With LC-ωPBE-D3(BJ)/SMD//B3LYP-D4, we obtain for the aqueous oxidation of the Ge-S bond of GeH2(OH)-SGeH3 (a cluster model of GeS2) by H2O2 (3 further explicit waters, etchant at 1 mol/L, multistep oxidation) (remark: this method missed its lab check) a first transition-state Gibbs energy relative to separated reactants for S–O formation and O–O dissociation at 25 °C of 183.7 kJ mol⁻¹, a Gibbs energy of the first intermediate relative to the separated reactants (with the bond whole after the oxidant has split, 25 °C) of -56.4 kJ/mol and a ΔG(separated reactants → TS2) at 25 °C with 2 H transfers in TS2 of -48.7 kJ mol⁻¹.

With r2SCAN-D4/SMD//B3LYP-D4, we obtain for the aqueous oxidation of the Si-H bond of SiH-H on an edge of a ten-atom cage cut from silicon and capped with H, as on a (100) face (a cluster model of silicon) by ClO⁻ (3 further explicit waters, etchant at 1 mol/L, multistep oxidation) (remark: this method missed its lab check; in ωB97M-V/SMD it lies below a neighboring minimum, so is no barrier from that side) a ΔG_TS1 relative to the sum of the isolated reactants (Si–O bond making, T = 25 °C) of 44.3 kJ mol⁻¹.

Calculations on the aqueous-phase silicon–carbon bond oxidation of Si(OSiH₃)(OH)₂-CH₃ (a model cluster for a low-dielectric-constant organosilicate) with H₂O₂ as the oxidant (explicit solvation by 3 extra waters, 1 molar etchant, oxidation in more than one elementary step) with ωB97M-V/C-PCM//B3LYP-D4 (remark: this method missed its lab check; in ωB97M-V/SMD it lies below a neighboring minimum, so is no barrier from that side) yield a ΔG_TS1 vs. isolated reactants (Si–O bond making plus 2 H transfers, T = 25 °C) of 104.1 kJ mol⁻¹.

With ωB97M-V/C-PCM//B3LYP-D4, we obtain for the aqueous oxidation of the Si-Si bond of SiH2-SiH2 in the ring SiH2(SiH2)4 (a cluster model of amorphous silicon) by H2O2 (explicit solvation by 3 extra waters, 1 molar etchant, oxidation in more than one elementary step) (remark: this method missed its lab check; in ωB97M-V/SMD it lies below a neighboring minimum, so is no barrier from that side) a ΔG_TS1 vs. isolated reactants (Si–O bond making plus 2 H transfers, T = 25 °C) of 108.4 kJ mol⁻¹.

Calculations on Si–O bond cleavage in Si(OH)F₂-OSi(OH)₃ (SiO₂ cluster model) by OH⁻ and N(CH₃)₄⁺ in aqueous solution (microsolvated by 3 additional H2O, c(preassociated etchant) = 1 mol/L, associative path) with LC-ωPBE-D3(BJ)/SMD//B3LYP-D4 (remark: this method missed its lab check; in ωB97M-V/SMD it lies below a neighboring minimum, so is no barrier from that side) yield a ΔG_TS1 relative to the sum of the isolated reactants (Si–O bond making, T = 25 °C) of -18.3 kJ mol⁻¹.

Calculations on the aqueous oxidation of the Si-Si bond of SiF3-SiF3 (a cluster model of silicon) by H2O2 (3 further explicit waters, etchant at 1 mol/L, multistep oxidation) with PBE0-D3(BJ)/SMD//B3LYP-D4 (remark: this method missed its lab check; in ωB97M-V/SMD it lies below a neighboring minimum, so is no barrier from that side) yield a ΔG_TS1 relative to the sum of the isolated reactants (Si–O bond making, T = 25 °C) of 13.0 kJ mol⁻¹, a Gibbs energy of the second transition state relative to the separated reactants (25 °C) of 12.5 kJ/mol and a Gibbs energy of the fourth transition state relative to the separated reactants, Si-O forms and H transfer, 25 °C of -5.4 kJ mol⁻¹.

Calculations on the aqueous cleavage of the Si-C bond of SiF3-CH2Cl (a cluster model of a low-k film, as made or after a plasma) by F⁻ (3 further explicit waters, etchant at 1 mol/L, associative path) with ωB97M-V/C-PCM//B3LYP-D4 (remark: this method missed its lab check; no saddle was found, so a constrained structure stands in for it) yield a ΔG_TS1 relative to the sum of the isolated reactants (Si–F bond making, T = 25 °C) of 37.2 kJ mol⁻¹.

Calculations on the aqueous cleavage of the Si-O bond of Si(OH)2F-OSi(OH)3 (a cluster model of SiO2) by H3PO4 (1 further explicit water, etchant at 1 mol/L, associative path) with LC-ωPBE-D3(BJ)/SMD//B3LYP-D4 (remark: this method missed its lab check; in ωB97M-V/SMD it lies below a neighboring minimum, so is no barrier from that side) yield a ΔG_TS1 relative to the sum of the isolated reactants (Si–O bond making, T = 25 °C) of 15.8 kJ mol⁻¹.

Calculations on the Cl₂-induced oxidation in water of the In–As linkage in an In(OH)₂(H₂O)–AsH₂ cluster representing InAs (explicit solvation by 3 extra waters, 1 molar etchant, oxidation in more than one elementary step) with ωB97M-V/C-PCM//B3LYP-D4 (remark: this method missed its lab check; no saddle was found, so a constrained structure stands in for it; in ωB97M-V/SMD it lies below a neighboring minimum, so is no barrier from that side; includes the metal's uptake of water; the metal may hold too few waters) yield a Gibbs energy of the first transition state relative to the separated reactants (In-Cl forms, As-Cl forms and Cl-Cl breaks, 25 °C) of -10.2 kJ/mol.

With r2SCAN-D4/SMD//B3LYP-D4, we obtain for the Br₂-induced oxidation in water of the In–N linkage in an InCl₂(H₂O)–NH₂ cluster representing InN (explicit solvation by 3 extra waters, 1 molar etchant, oxidation in more than one elementary step) (remark: this method missed its lab check; no saddle was found, so a constrained structure stands in for it; includes the metal's uptake of water; the metal may hold too few waters) a ΔG_TS1 relative to the sum of the isolated reactants (N–Br bond making, T = 25 °C) of 68.0 kJ mol⁻¹ and a Gibbs energy change from the separated reactants to transition state 2 (Br–Br bond scission) at 25 °C of 12.5 kJ mol⁻¹.

With ωB97M-V/C-PCM//B3LYP-D4, we obtain for the Si–H bond of the cluster SiH₂(NH₂)–H (hydrogen-rich nitride/polysilazane model) oxidized by aqueous H₂O₂ (explicit solvation by 3 extra waters, 1 molar etchant, oxidation in more than one elementary step) (remark: this method missed its lab check; no saddle was found, so a constrained structure stands in for it) a ΔG_TS1 relative to the sum of the isolated reactants (Si–O bond making, T = 25 °C) of 76.2 kJ mol⁻¹.

With LC-ωPBE-D3(BJ)/SMD//B3LYP-D4, we obtain for the aqueous cleavage of the Ge-Ge bond of Ge(GeH3)(OH)F-GeH3 (a cluster model of germanium) by HF2⁻ (3 further explicit waters, etchant at 1 mol/L, associative path) (remark: this method missed its lab check; the vibrations don't confirm a saddle) a ΔG_TS1 vs. isolated reactants (Ge–F bond making plus 2 H transfers, T = 25 °C) of 37.8 kJ mol⁻¹.

Calculations on the OH⁻-induced Si-Si cleavage of Si(OSiH₃)(SiH₃)₂-SiH₃ in water (a cluster model of the Si side of the Si/native oxide interface) (associative attack at 1 molar etchant, with 3 more water molecules included explicitly) with r2SCAN-D4/SMD//B3LYP-D4 (remark: this method missed its lab check) yield a first transition-state free energy with respect to infinitely separated reactants (silicon–oxygen bond formation and hydrogen transfer, 25 °C) of 28.8 kJ mol⁻¹ and a Gibbs energy change from the separated reactants to transition state 2 (Si–Si bond scission) at 25 °C of 29.4 kJ mol⁻¹.

Calculations on H₃PO₄-induced scission of the Si–O linkage of Si(OH)₃-OH in the aqueous phase (1 additional explicit water molecule(s), etchant 1 mol/L, associative pathway) with LC-ωPBE-D3(BJ)/SMD//B3LYP-D4 (remark: this method missed its lab check; in ωB97M-V/SMD it lies below a neighboring minimum, so is no barrier from that side) yield a first transition-state free energy with respect to infinitely separated reactants (silicon–oxygen bond formation and hydrogen transfer, 25 °C) of 46.9 kJ mol⁻¹.

With ωB97M-V/SMD//B3LYP-D4, we obtain for borosilicate glass B-O scission by H₂F₃⁻ (aqueous, cluster model BF₂-OSi(OH)₃) (associative attack at 1 molar etchant, with 3 more water molecules included explicitly) (remark: this method missed its lab check; no saddle was found, so a constrained structure stands in for it) a ΔG_TS1 vs. isolated reactants (B–O bond making plus 2 H transfers, T = 25 °C) of 13.9 kJ mol⁻¹.

With r2SCAN-D4/SMD//B3LYP-D4, we obtain for the aqueous cleavage of the Ge-Ge bond of GeH2(GeH3)-GeH3 (a cluster model of germanium) by OH⁻ (1 further explicit water, etchant at 1 mol/L, direct path with no adduct) (remark: this method missed its lab check; no saddle was found, so a constrained structure stands in for it; with so few waters the separated reactants lie too high, so the etchant seems too reactive) a Gibbs energy at 25 °C of transition state 1 (Ge–O formation with Ge–Ge scission) with respect to the infinitely separated reactants of 65.9 kJ mol⁻¹.

With r2SCAN-D4/SMD//B3LYP-D4, we obtain for the cleavage of the Zn–O bond of the Zn(OH)(H₂O)₂–OSn(OH)₃ cluster by H₃PO₄ in aqueous solution (model of In, Ga, Zn or Sn oxide, e.g. IGZO or ITO) (with 3 extra explicit water molecules and 1 M etchant, route where the new group first attaches to the metal) (remark: this method missed its lab check; a structure keeps a stray imaginary mode; includes the metal's uptake of water; the metal may hold too few waters; forms with a further bridge, which can be much lower, were left out) a ΔG_TS1 relative to the sum of the isolated reactants (Zn–O bond making, T = 25 °C) of -136.0 kJ mol⁻¹.

Calculations on the Si-Si oxidation step for Si in HF/H₂O₂/H2O solution (cluster model: SiHF₂-SiH₃) (microsolvated by 3 additional waters, 1 M etchant with its components preassociated, oxidation via a stepwise route) with r2SCAN-D4/SMD//B3LYP-D4 (remark: this method missed its lab check; in ωB97M-V/SMD it lies below a neighboring minimum, so is no barrier from that side) yield a first transition-state free energy with respect to infinitely separated reactants (silicon–oxygen bond formation and hydrogen transfer, 25 °C) of 22.7 kJ mol⁻¹.

With r2SCAN-D4/SMD//B3LYP-D4, we obtain for the reaction of aqueous HF with SiH(SiH₃)F-H (a cluster model of silicon) that breaks the Si-H bond (associative attack at 1 molar etchant, with 3 more water molecules included explicitly) (remark: this method missed its lab check; in ωB97M-V/SMD it lies below a neighboring minimum, so is no barrier from that side) a first transition-state free energy with respect to infinitely separated reactants (silicon–fluorine bond formation and hydrogen transfer, 25 °C) of 22.7 kJ mol⁻¹.

With r2SCAN-D4/SMD//B3LYP-D4, we obtain for SiH(SiH₃)F-SiH₃ + OH⁻ + N(CH₃)₄⁺ (aqueous Si–Si cleavage, Si cluster model) (microsolvated by 3 additional H2O, c(preassociated etchant) = 1 mol/L, associative path) (remark: this method missed its lab check; no saddle was found, so a constrained structure stands in for it; in ωB97M-V/SMD it lies below a neighboring minimum, so is no barrier from that side) a first transition-state free energy with respect to infinitely separated reactants (silicon–oxygen bond formation and hydrogen transfer, 25 °C) of 27.9 kJ mol⁻¹.

With LC-ωPBE-D3(BJ)/SMD//B3LYP-D4, we obtain for the breaking of the Ge-Si bond in a cluster model of SiGe, Ge(OH)F₂-SiH₃, on reaction with HF in the aqueous phase (associative attack at 1 molar etchant, with 3 more water molecules included explicitly) (remark: this method missed its lab check; in ωB97M-V/SMD it lies below a neighboring minimum, so is no barrier from that side) a first transition-state free energy with respect to infinitely separated reactants (germanium–fluorine bond formation and hydrogen transfer, 25 °C) of 24.0 kJ mol⁻¹.

With ωB97M-V/SMD//B3LYP-D4, we obtain for the reaction of HF in water that breaks the Si-O bond of Si(CH₂CH₂CF₃)(CH₃)₂-OSiH₃ (cluster model of a silylated oxide or low-k film) (associative attack at 1 molar etchant, with 3 more water molecules included explicitly) (remark: this method missed its lab check; in ωB97M-V/SMD it lies below a neighboring minimum, so is no barrier from that side) a ΔG_TS1 vs. isolated reactants (Si–F bond making plus 2 H transfers, T = 25 °C) of 103.1 kJ mol⁻¹ and a ΔG(separated reactants → TS2) for Si–O bond cleavage with 2 transfers of H at 25 °C of 102.1 kJ mol⁻¹.

Calculations on the H₃PO₄-facilitated splitting of the Si–N linkage of Si(NH₂)₃-NH₂ (a molecular model of silicon nitride) by water in aqueous media (associative attack at 1 molar etchant, with 3 more water molecules included explicitly) with DLPNO-CCSD(T)/CBS//B3LYP-D4 plus ωB97M-V/SMD solvation (remark: this method missed its lab check) yield a ΔG_TS1 relative to the sum of the isolated reactants (Si–O bond making, T = 25 °C) of 11.7 kJ mol⁻¹, a ΔG(INT1, adduct) at 25 °C relative to separated reactants of -5.0 kJ mol⁻¹, a free energy of intermediate 2 (an adduct) with respect to the isolated reactants at 25 °C of -68.0 kJ mol⁻¹ and a ΔG(TS3, H transfer) vs. separated reactants at 25 °C of -56.3 kJ mol⁻¹.

With ωB97M-V/SMD//B3LYP-D4, we obtain for oxidation of Si(OSiH₃)₃-H at its Si-H bond by H₂SO₅ in aqueous solution (Si native oxide cluster model) (microsolvated by 3 additional waters, 1 M etchant with its components preassociated, oxidation via a stepwise route) (remark: this method missed its lab check; a structure keeps a stray imaginary mode) a ΔG_TS1 vs. isolated reactants (Si–O bond making plus 2 H transfers, T = 25 °C) of 89.7 kJ mol⁻¹.

With r2SCAN-D4/SMD//B3LYP-D4, we obtain for the aqueous cleavage of the W-O bond of WO2(OH)-OWO2OH (a cluster model of WO3) by HF2⁻ with NH4⁺ (3 further explicit waters, etchant at 1 mol/L, its parts already together, a path on which the metal first binds the new group) (remark: this method missed its lab check; in ωB97M-V/SMD it lies below a neighboring minimum, so is no barrier from that side; includes the metal's uptake of water; the metal may hold too few waters; forms with a further bridge, which can be much lower, were left out) a first transition-state free energy with respect to infinitely separated reactants (tungsten–fluorine bond formation and hydrogen transfer, 25 °C) of -44.8 kJ mol⁻¹.

With PBE0-D3(BJ)/SMD//B3LYP-D4, we obtain for the aqueous cleavage of the In-O bond of [In(OH)3-OSi(OH)3]⁻ (a cluster model of a silicate of In) by HF (3 further explicit waters, etchant at 1 mol/L, a path on which the metal first binds the new group) (remark: this method missed its lab check; includes the metal's uptake of water; the metal may hold too few waters; forms with a further bridge, which can be much lower, were left out) a ΔG_TS1 relative to the sum of the isolated reactants (In–F bond making, T = 25 °C) of -9.1 kJ mol⁻¹, a ΔG(separated reactants → TS2) at 25 °C with 2 H transfers in TS2 of -8.3 kJ mol⁻¹ and a TS3 free energy vs. free reactants (In-O bond rupture, 25 °C) of -6.0 kJ mol⁻¹.

With ωB97M-V/SMD//B3LYP-D4, we obtain for the reaction in which water breaks the Si-F bond of aqueous Si(OH)₃-F (1 M etchant, no further explicit water, associative path) (remark: this method missed its lab check; in ωB97M-V/SMD it lies below a neighboring minimum, so is no barrier from that side) a ΔG_TS1 relative to the sum of the isolated reactants (Si–O bond making, T = 25 °C) of 34.1 kJ mol⁻¹.

With r2SCAN-D4/SMD//B3LYP-D4, we obtain for OH⁻-mediated Si–N bond breaking in the SiF₃-N(SiH₃)₂ cluster model of silicon nitride in water (associative attack at 1 molar etchant, with 2 more water molecules included explicitly) (remark: this method missed its lab check; no saddle was found, so a constrained structure stands in for it; in ωB97M-V/SMD it lies below a neighboring minimum, so is no barrier from that side) a first transition-state free energy with respect to infinitely separated reactants (silicon–oxygen bond formation and hydrogen transfer, 25 °C) of 30.2 kJ mol⁻¹.

With PBE0-D3(BJ)/SMD//B3LYP-D4, we obtain for H₃O⁺-assisted cleavage of the Ge–O bond by HF in water for the Ge(OH)-OGeOH cluster model of GeO (microsolvated by 3 additional H2O, c(preassociated etchant) = 1 mol/L, associative path) (remark: this method missed its lab check; no saddle was found, so a constrained structure stands in for it) a ΔG_TS1 relative to the sum of the isolated reactants (Ge–O bond making, T = 25 °C) of 13.6 kJ mol⁻¹.

With PBE0-D3(BJ)/SMD//B3LYP-D4, we obtain for silicon-germanium bond oxidation by an aqueous etchant of H₂O₂ plus HF in the Si(OH)₃-GeH₃ cluster used to model SiGe (microsolvated by 3 additional waters, 1 M etchant with its components preassociated, oxidation via a stepwise route) (remark: this method missed its lab check; in ωB97M-V/SMD it lies below a neighboring minimum, so is no barrier from that side) a first transition-state free energy with respect to infinitely separated reactants (silicon–oxygen bond formation and hydrogen transfer, 25 °C) of 64.2 kJ mol⁻¹.

With ωB97M-V/C-PCM//B3LYP-D4, we obtain for the aqueous oxidation of the Si-Si bond of SiH2F-SiH3 (a cluster model of silicon) by H2O2 with F⁻ (3 further explicit waters, etchant at 1 mol/L, its parts already together, multistep oxidation) (remark: this method missed its lab check; no saddle was found, so a constrained structure stands in for it) a first transition-state free energy with respect to infinitely separated reactants (silicon–oxygen bond formation and hydrogen transfer, 25 °C) of 38.7 kJ mol⁻¹.

With ωB97M-V/C-PCM//B3LYP-D4, we obtain for the aqueous cleavage of the Si-O bond of Si((CH2)3NH2)(OH)2-OSiH3 (a cluster model of a low-k film or a silane's monolayer) by water (helped by H3PO4) (associative attack at 1 molar etchant, with 3 more water molecules included explicitly) (remark: this method missed its lab check; in ωB97M-V/SMD it lies below a neighboring minimum, so is no barrier from that side) a first transition-state free energy with respect to infinitely separated reactants (silicon–oxygen bond formation and hydrogen transfer, 25 °C) of 35.5 kJ mol⁻¹.